SiO2/4H-SiC structure (polar faces) after nitridation, model's 2 C atoms bonded to three Si and one H in the 4H-SiC in a stack; PBEsol on HSE06 geometries (remark: atoms' shifts narrowly missed their lab check; one small model of the interface); mean initial-state C 1s binding-energy shift (relative to the mean line inside the 4H-SiC) 0.36 eV; lowest initial-state C 1s binding-energy shift (relative to the mean line inside the 4H-SiC) 0.14 eV; highest initial-state C 1s binding-energy shift (relative to the mean line inside the 4H-SiC) 0.58 eV